DFT results

DFT (r2SCAN) run on TiTaWIr (F-43m) finished: shortest Ta–W bond length = 2.74 Å, shortest Ti–Ir bond length = 2.74 Å, shortest Ti–W bond length = 2.74 Å
r2SCAN+rVV10 run on Cs3CeBi2Se6 (C2/m, #12) finished: net spin moment = 0.08 μB/atom